First-principles data

GaScSi<sub>2</sub>O<sub>7</sub> (C2, no. 5), pressurized to 15 GPa by GW (G0W0@PBE) -> theoretical smallest direct gap 7.278 eV
FeNi<sub>3</sub> (I4/mmm, no. 139), biaxial ε<sub>∥</sub> = -1.2%, (001) plane by CHGNet 0.3.0 (machine-learned potential) -> energy relative to the unstrained cell 1.328 meV/atom, mean in-plane stress, positive in tension -1.482 GPa
Mn<sub>3</sub>CaO<sub>7</sub> (R-3, no. 148) by DFT (r2SCAN) -> largest spin moment on one atom 2.930 μB
PtPdSi2 (Pmc21), -0.75% uniaxial strain along [010] by DFT (PBE) -> lattice constant a 3.566 Å, lattice constant b 6.034 Å, lattice constant c 5.645 Å, density 9.777 g/cm³, mean distance to the nearest neighbour 2.446 Å, shortest distance from Si to its first shell of neighbours 2.428 Å